Compound; System; Theory; Remark; Singlet–triplet splitting ΔE_ST (singlet minus triplet, no ZPE) [eV]
gaseous PdBr⁺; triplet, cation of: palladium monobromide; PBE0-D3(BJ)//ωB97X-D3(BJ); the singlet is spin-contaminated, so the true gap is probably about twice this; 0.14
gaseous Si(NEt2)⁻; triplet, anion of: (diethylamido)silicon; r²SCAN-D4//ωB97X-D3(BJ); "the singlet is spin-contaminated, so the true gap may differ much; a ground state's spin is unsure; more diffuse functions might bind the anion more"; 0.08
gaseous Ni(OH)(Me-amd); name: (N,N'-dimethylacetamidinato)(hydroxo)nickel; PBE0-D3(BJ)//ωB97X-D3(BJ); the singlet is spin-contaminated, so the true gap may differ much; 0.40
gaseous RhCl(CO); name: carbonylchlororhodium; B2GP-PLYP-D3(BJ)//ωB97X-D3(BJ); "the singlet is spin-contaminated, so the true gap may differ much; a ground state's spin is unsure"; 0.22
gaseous MoCl(CO)2⁻; triplet, anion of: dicarbonylchloromolybdenum; ωB97M-V//ωB97X-D3(BJ); the singlet is spin-contaminated, so the true gap may differ much; 0.19
gaseous PtOCl⁺; triplet, cation of: chlorooxoplatinum; PBE0-D3(BJ)//ωB97X-D3(BJ); the singlet is spin-contaminated, so the true gap is probably about twice this; 0.25
gaseous Se(SiMe3)⁺; triplet, cation of: (trimethylsilyl)selenium; ωB97M-V//ωB97X-D3(BJ); the singlet is spin-contaminated, so the true gap is probably about twice this; 0.39
gaseous RhF; name: rhodium monofluoride; B2GP-PLYP-D3(BJ)//ωB97X-D3(BJ); the singlet is spin-contaminated, so the true gap may differ much; 0.22
gaseous Mo(MeCp)(CO)⁺; triplet, cation of: carbonyl(methylcyclopentadienyl)molybdenum; ωB97M-V//ωB97X-D3(BJ); the singlet is spin-contaminated, so the true gap is probably about twice this; 0.24
gaseous TaCl3Br⁻; triplet, anion of: bromotrichlorotantalum; B2GP-PLYP-D3(BJ)//ωB97X-D3(BJ); "the singlet is spin-contaminated, so the true gap may differ much; a ground state's spin is unsure"; 0.11
gaseous Mo(NtBu)Me2; name: (tert-butylimido)dimethylmolybdenum; ωB97M-V//ωB97X-D3(BJ); the singlet is spin-contaminated, so the true gap may differ much; 0.26
gaseous Ir(NMe2); name: (dimethylamido)iridium; r²SCAN-D4//ωB97X-D3(BJ); the singlet is spin-contaminated, so the true gap is probably about twice this; 0.18
gaseous ReI5; name: rhenium pentaiodide; B2GP-PLYP-D3(BJ)//ωB97X-D3(BJ); the singlet is spin-contaminated, so the true gap is probably about twice this; 0.20
gaseous ReOF2⁻; triplet, anion of: difluorooxorhenium; ωB97M-V//ωB97X-D3(BJ); a ground state's spin is unsure; 0.02
gaseous MoMe3⁺; triplet, cation of: trimethylmolybdenum; B2GP-PLYP-D3(BJ)//ωB97X-D3(BJ); the singlet is spin-contaminated, so the true gap is probably about twice this; 0.22
gaseous SbO⁻; triplet, anion of: antimony monoxide; B2GP-PLYP-D3(BJ)//ωB97X-D3(BJ); the singlet is spin-contaminated, so the true gap is probably about twice this; 0.22
gaseous MoI5⁺; triplet, rearranged, cation of: molybdenum pentaiodide; PBE0-D3(BJ)//ωB97X-D3(BJ); "the singlet is spin-contaminated, so the true gap is probably about twice this; a ground state's spin is unsure"; 0.05
gaseous WCl3Br2⁻; triplet, anion of: dibromotrichlorotungsten; PBE0-D3(BJ)//ωB97X-D3(BJ); the singlet is spin-contaminated, so the true gap is probably about twice this; 0.41
gaseous ScBr; name: scandium monobromide; r²SCAN-D4//ωB97X-D3(BJ); "the singlet is spin-contaminated, so the true gap may differ much; a ground state's spin is unsure"; 0.08
gaseous NbMe4⁻; triplet, anion of: tetramethylniobium; r²SCAN-D4//ωB97X-D3(BJ); the singlet is spin-contaminated, so the true gap is probably about twice this; 0.41
gaseous PtF⁺; triplet, cation of: platinum monofluoride; B2GP-PLYP-D3(BJ)//ωB97X-D3(BJ); "the singlet is spin-contaminated, so the true gap may differ much; a ground state's spin is unsure"; 0.14
gaseous WMe4; name: tetramethyltungsten; PBE0-D3(BJ)//ωB97X-D3(BJ); the singlet is spin-contaminated, so the true gap is probably about twice this; 0.40
gaseous SiI⁻; triplet, anion of: iodosilylidyne radical; B2GP-PLYP-D3(BJ)//ωB97X-D3(BJ); the singlet is spin-contaminated, so the true gap is probably about twice this; 0.24
gaseous TaMe2⁺; triplet, cation of: dimethyltantalum; ωB97M-V//ωB97X-D3(BJ); the singlet is spin-contaminated, so the true gap is probably about twice this; 0.10